DFT results

Task: estimate the r²SCAN+D3(BJ) result for CS<sub>2</sub> (space group Cmce, No. 64) ((001)-plane biaxial strain: -2.4%, cell clamped out of plane).
Answer: onset of strong absorption (10 per μm) 3.314 eV, reflectance at 589 nm 18.02 %, refractive index at 589 nm 2.475, extinction coefficient at 589 nm 0.000, refractive index at 193 nm 1.234 and extinction coefficient at 193 nm 0.070

Task: estimate the MACE-MPA-0 (machine-learned potential) result for Sc<sub>4</sub>O<sub>3</sub> (space group I4/mmm, No. 139).
Answer: volume 13 Å³/atom